Crystal; Space group; Case; Theory; Remark; Work function φ [eV]
NaRhF6(001) surface; Fm-3m, no. 225; film thickness 12.5 Å; r2SCAN+rVV10; doubtful: the run may have ended in a false, metastable or unconverged electronic or spin state; 7.94
La2Pt3NiIn2(11-20) surface; P3m1, no. 156; film thickness 4.6 Å; DFT-PBEsol; -; 3.42
ZrVTe4; P2/m; sheet, 1 layer; TM; -; 4.98
Mn3Co4Ga(100) surface; I4/mmm, no. 139; film thickness 4.0 Å; HSEsol; -; 4.18